Calculated properties

- tetragonal PbTiO<sub>3</sub> (P4mm, No. 99), neutral lead-site vacancy (V<sub>Pb</sub>), 30 atoms/cell: HSE06 hybrid DFT calculated largest E<sub>g</sub> near the Fermi energy 1.439 eV, calculated E<sub>gap</sub> (HOMO-LUMO) 1.377 eV
- GeSb2Se2Te2 (R3m), sheet, 2 layers: HSEsol (remark: doubtful) ionization potential 6.06 eV
- MgCd4ZnSe6 (Pm): DFT-LDA m<sub>e</sub>* 0.08 m₀
- Pd3PtAs8 (R-3): DFT (PBEsol) DOS within ~0.4 eV of E<sub>F</sub> 0.189 states/eV per atom, mixing energy relative to PtAs<sub>2</sub> and PdAs<sub>2</sub> in the Pa-3 structure 0.769 meV per atom
- CaF<sub>2</sub> (Fm-3m, No. 225), neutral calcium-site vacancy (V<sub>Ca</sub>), 24 atoms/cell: revPBE total spin magnetic moment of the cell 2 Bohr magnetons, maximum spin magnetic moment on a single atom 0.186 Bohr magnetons
- omega-phase Ti, (11-20) face, film 9.1 angstroms in thickness: r2SCAN meta-GGA (remark: doubtful: it includes the strain energy of another functional's geometry) γ<sub>surf</sub> 2.26 J m⁻² [experimental value: Ti (phase not stated): mean surface energy = 1.7 J/m² (high temperature, printed temperature unit doubtful)]
- Ag3InS2 (Ibam): DFT (PBEsol) mass per unit volume 5.751 g/cm3, mean nearest-neighbor separation 2.443 Å, cell parameter a 7.550 Å, unit-cell parameter b 9.235 Å, unit-cell edge length c 8.324 Å, average distance from In to its 4 nearest neighbors 2.982 Å
- Ti<sub>2</sub>SiGe (C2/m, No. 12), (010) face, film 3.7 angstroms in thickness: DFT (PBE) γ<sub>surf</sub> 1.61 J m⁻²
- In5GaAs6 (Cm), (010) surface, 13.0 Å film: DFT (PBE) ionization potential 4.81 eV
- Pb<sub>3</sub>ZrHfTiO<sub>9</sub> (Pm, No. 6): HSE06 hybrid DFT (remark: doubtful: the k-points may have missed a band edge, or a crossing of bands) calculated band gap 3.84 eV
- TiVO<sub>4</sub> (Cmmm, No. 65), aluminum at the titanium position (Al<sub>Ti</sub>), substituted fraction x = 1/4: DFT (PBE) cell parameter a 6.434 Å, unit-cell parameter b 6.546 Å, unit-cell edge length c 2.890 Å, average nearest-neighbor distance at the 6-coordinate dopant site 1.920 Å, relative change in volume per atom -2.275 %
- Al<sub>2</sub>SbAs (P-4m2, No. 115), selenium at the arsenic position (Se<sub>As</sub>), substituted fraction x = 1/8: DFT (PBEsol) (remark: doubtful) substitutional energy 0.35 eV